Simulation summary

r²SCAN predicts that the gadolinium osmium iridium silicide GdOsIrSi2 [I-4m2] has a nearest neighbours (Ir–Si) of 2.39 Å, a nearest neighbours (Os–Si) of 2.39 Å and a nearest neighbours (Gd–Si) of 3.18 Å.

r²SCAN+rVV10 predicts that the rubidium neodymium manganese telluride RbNdMnTe3 [Cmcm] has a nearest neighbours (Mn–Te) of 2.70 Å, a nearest neighbours (Nd–Te) of 3.16 Å and a nearest neighbours (Rb–Te) of 3.65 Å.

r²SCAN gives the calcium palladium copper arsenide Ca2Pd3CuAs4 [P-4m2] a nearest neighbours (Pd–As) of 2.45 Å, a nearest neighbours (Cu–As) of 2.54 Å and a nearest neighbours (Ca–As) of 3.23 Å.

r²SCAN gives the hafnium rhodium silicide Hf4Rh7Si6 [Im-3m] a nearest neighbours (Rh–Si) of 2.46 Å and a nearest neighbours (Hf–Rh) of 2.83 Å.

r²SCAN+U gives orthorhombic NH4MnF3 a nearest neighbours (N–H) of 1.03 Å, a nearest neighbours (H–F) of 1.76 Å and a nearest neighbours (Mn–F) of 2.11 Å.

r²SCAN predicts that HfTcRuSb [F-43m] has a nearest neighbours (Hf–Ru) of 2.78 Å, a nearest neighbours (Hf–Tc) of 2.78 Å and a nearest neighbours (Tc–Sb) of 2.78 Å.

r²SCAN predicts that the scandium silver germanide Sc2AgGe2 [P4/mbm] has a nearest neighbours (Ge–Ge) of 2.48 Å, a nearest neighbours (Ag–Ge) of 2.69 Å and a nearest neighbours (Sc–Ge) of 2.77 Å.

r²SCAN gives intermetallic Fe4NiRh [C2/m] a nearest neighbours (Fe–Fe) of 2.47 Å, a nearest neighbours (Fe–Ni) of 2.50 Å and a nearest neighbours (Fe–Rh) of 2.55 Å.

r²SCAN+U predicts that Sr4CoTaO8 [Cmmm] has a nearest neighbours (Co–O) of 1.90 Å, a nearest neighbours (Ta–O) of 1.95 Å and a nearest neighbours (Sr–O) of 2.45 Å.

r²SCAN predicts that intermetallic SrCa3Cu [P2_1/m] has a nearest neighbours (Cu–Cu) of 2.49 Å, a nearest neighbours (Ca–Cu) of 2.93 Å and a nearest neighbours (Sr–Ca) of 3.94 Å.

r²SCAN gives the barium palladium silicide Ba4Pd4Si3 [C2/c] a nearest neighbours (Pd–Si) of 2.38 Å and a nearest neighbours (Ba–Pd) of 3.12 Å.

r²SCAN predicts that intermetallic BaLa2YRu [P4/mmm] has a nearest neighbours (La–Ru) of 2.81 Å, a nearest neighbours (Y–Ru) of 2.87 Å and a nearest neighbours (Ba–Y) of 3.98 Å.

r²SCAN predicts that the scandium palladium silicide ScPd5Si [P4/mmm] has a nearest neighbours (Pd–Si) of 2.44 Å and a nearest neighbours (Sc–Pd) of 2.79 Å.

r²SCAN gives intermetallic La2ScAg [Imm2] a nearest neighbours (Sc–Ag) of 2.82 Å and a nearest neighbours (La–Ag) of 3.33 Å.

r²SCAN gives intermetallic CaPd2Ga3 [P6/mmm] a nearest neighbours (Pd–Ga) of 2.57 Å and a nearest neighbours (Ca–Pd) of 2.97 Å.

r²SCAN+rVV10 gives C19H18O2 [Cc] a nearest neighbours (H–O) of 0.99 Å, a nearest neighbours (C–H) of 1.08 Å and a nearest neighbours (C–C) of 1.37 Å.